DFT results

Task: estimate the DFT (LDA) result for the (100) surface of InAlP2 in P-4m2 (18.0 Å film).
Answer: calculated bandgap 1.0 eV
As measured, Al0.5In0.5P (alloy, F-43m) has a smallest direct gap of 2.61 eV (film, 6e+17 carriers per cm³, p-type cladding layer in laser structure, photoreflectance).